Computed values

Compound & Space group & Case & Functional & Remark & A_iso(²⁰⁹Bi) [MHz] & Anisotropic ²⁰⁹Bi hyperfine constant b (A∥ = a + 2b) [MHz] \\
\hline
diamond cubic silicon & Fd-3m, #227 & v_Si–Bi_Si, charge -1, spin 1, about C3v symmetry, nucleus: Bi with 3 Si at 2.71 Å, part of the defect, 3.27 Å from the atom with the most spin & HSE06 hybrid DFT & rough, as it's sensitive to the k-mesh; the isotropic part lacks core polarization & -9.40 & 6.53 \\